Simulation summary

Q: What does HSE06 give for CuNiY (Pmma)?
A: The Debye temperature (elastic) is 235.5 K.

Q: What does PBEsol give for RhSbS (Pmn2_1)?
A: The Debye temperature (elastic) is 376.0 K.

Task: estimate the PBEsol result for CrLi3H6 (C2/m).
Answer: Debye temperature (elastic) 682.1 K

Task: estimate the PBEsol result for OsIn3 (P42/mnm).
Answer: Debye temperature (elastic) 287.1 K